Computed values

With r²SCAN+SOC, we obtain for Hf2ZrTaN4 (Pmm2) a density of states within about 0.2 eV of the Fermi level of 0.345 states/eV per atom.
Calculations on Al2 As4 B1 Ga1 (#6) with PBEsol (remark: without LO-TO splitting) yield a top optical phonon of 585 cm-1.